DFT results

- α-quartz SiO<sub>2</sub> (space group P3<sub>2</sub>21), complex formed by an O vacancy and a F substitutional on O (V<sub>O</sub>–F<sub>O</sub>), total spin moment of 1 μB in the 0 charge state and 0 μB in the -1 charge state, with a metastable structure in the -1 charge state: r2SCAN + one-dimensional multiphonon theory with HSE06 coupling (remark: such values missed their lab check badly, and real capture can be far faster) direct multiphonon capture cross-section at 300 K (electron capture at charge 0) 3.2e-16 cm²
- non-crystalline In-Ga oxide of metal composition In:Ga = 1:1, O atom (bonded to 2 In and 1 Ga; 3.83 Å from the defect) at an O vacancy (charge +2; the missing O was bonded to 1 In and 2 Ga; nearest metals In at 2.2 Å, Ga at 2.4 Å, Ga at 2.8 Å, In at 2.9 Å and In at 3.4 Å): HSE06 on r2SCAN geometries (remark: such values missed their lab check; a learned potential made the glass; includes a lasting rearrangement of the glass) quadrupole coupling C_Q of ¹⁷O 5.27 MHz